Computed values

[PBEsol on r²SCAN+rVV10 geometries] perovskite SrZrO3 with 1 Mg for Zr and 1 W for Zr in 8 formula units, lowest arrangement found, stress-free, space group P-1, pseudocubic axes a ≤ b ≤ c (remark: not checked against measurements): avg. W Born effective charge (BEC, aa component) = 8.15 e, mean W BEC along b = 8.29 e, average c-axis Born charge of tungsten = 6.45 e, avg. Mg Born effective charge (BEC, aa component) = 2.44 e, mean Mg BEC along b = 2.46 e, average c-axis Born charge of magnesium = 2.75 e